First-principles data

crystal; case; method; isotropic ¹⁷O hyperfine coupling a [MHz]; axial ¹⁷O hyperfine coupling b (A∥ = a + 2b) [MHz]; net spin on the atom (in its Voronoi cell) [electrons]
monoclinic hafnium oxide; defect pair of a Zr-for-Hf substitution and an interstitial Cu atom (Zr(Hf)–Cuᵢ), charge +2, spin 1/2, about C1 symmetry, nucleus: O with 1 Cu at 1.91 Å, 2 Hf at 2.15 to 2.18 Å and 1 Zr at 2.23 Å, 1.91 Å from the atom with the most spin; PBEsol on HSE06 geometries; -34.2; -18.6; 0.112